First-principles data

r2SCAN+rVV10 gives CsGaSnTe3 (No. 63) an Im ε_inter at ħω = 0.5 eV of 8.0, an Im ε_inter at ħω = 0.75 eV of 4.2, an Im ε_inter at ħω = 1 eV of 3.6, an Im ε_inter at ħω = 1.25 eV of 2.0, an Im ε_inter at ħω = 1.5 eV of 1.5 and an Im ε_inter at ħω = 2 eV of 5.9.

DFT (r2SCAN) predicts that BiCa5Ir2 (No. 140) has an Im ε_inter at ħω = 3 eV of 11 and an Im ε_inter at ħω = 5 eV of 5.5.

DFT (r2SCAN) predicts that CaMg12Zn5 (No. 71) has an Im ε_inter at ħω = 0.5 eV of 130, an Im ε_inter at ħω = 0.75 eV of 81, an Im ε_inter at ħω = 1 eV of 62, an Im ε_inter at ħω = 1.25 eV of 46, an Im ε_inter at ħω = 1.5 eV of 30 and an Im ε_inter at ħω = 2 eV of 16.

r2SCAN+rVV10 gives MnRbSe2 (No. 119) an Im ε_inter at ħω = 3 eV of 2.2 and an Im ε_inter at ħω = 5 eV of 2.6.

DFT (r2SCAN) gives Ag3RhSr4 (No. 25) an Im ε_inter at ħω = 0.5 eV of 45, an Im ε_inter at ħω = 0.75 eV of 29, an Im ε_inter at ħω = 1 eV of 21, an Im ε_inter at ħω = 1.25 eV of 18, an Im ε_inter at ħω = 1.5 eV of 16 and an Im ε_inter at ħω = 2 eV of 14.

DFT (r2SCAN) gives Ge3La2PPt4 (No. 115) an Im ε_inter at ħω = 3 eV of 9.9 and an Im ε_inter at ħω = 5 eV of 8.5.

DFT (r2SCAN) predicts that Ni3S2Tl2 (No. 166) has an Im ε_inter at ħω = 3 eV of 13 and an Im ε_inter at ħω = 5 eV of 5.2.

DFT (r2SCAN) predicts that O6RhSb2 (No. 136) has an Im ε_inter at ħω = 3 eV of 2.2 and an Im ε_inter at ħω = 5 eV of 4.1.

DFT (r2SCAN) predicts that SSn3Ti5 (No. 193) has an Im ε_inter at ħω = 0.5 eV of 59, an Im ε_inter at ħω = 0.75 eV of 36, an Im ε_inter at ħω = 1 eV of 32, an Im ε_inter at ħω = 1.25 eV of 27, an Im ε_inter at ħω = 1.5 eV of 23 and an Im ε_inter at ħω = 2 eV of 18.

DFT (r2SCAN) gives Nb5Ti (No. 12) an Im ε_inter at ħω = 3 eV of 18 and an Im ε_inter at ħω = 5 eV of 16.

DFT (r2SCAN) gives CCr2 (No. 58) an Im ε_inter at ħω = 3 eV of 19 and an Im ε_inter at ħω = 5 eV of 10.

DFT (r2SCAN) predicts that AlInPt (No. 62) has an Im ε_inter at ħω = 3 eV of 12 and an Im ε_inter at ħω = 5 eV of 7.4.

DFT (r2SCAN) predicts that AsCaZr (No. 129) has an Im ε_inter at ħω = 3 eV of 11 and an Im ε_inter at ħω = 5 eV of 7.0.

DFT (r2SCAN) gives NbNi5 (No. 216) an Im ε_inter at ħω = 0.5 eV of 80, an Im ε_inter at ħω = 0.75 eV of 104, an Im ε_inter at ħω = 1 eV of 80, an Im ε_inter at ħω = 1.25 eV of 56, an Im ε_inter at ħω = 1.5 eV of 47 and an Im ε_inter at ħω = 2 eV of 23.

DFT (r2SCAN) gives C2Hf4N (No. 12) an Im ε_inter at ħω = 3 eV of 9.4 and an Im ε_inter at ħω = 5 eV of 9.0.

DFT (r2SCAN) predicts that ScHfNi2Sn2 (P3m1) has an Im ε_inter at ħω = 0.5 eV of 37, an Im ε_inter at ħω = 0.75 eV of 12, an Im ε_inter at ħω = 1 eV of 14, an Im ε_inter at ħω = 1.25 eV of 9.1, an Im ε_inter at ħω = 1.5 eV of 11 and an Im ε_inter at ħω = 2 eV of 23.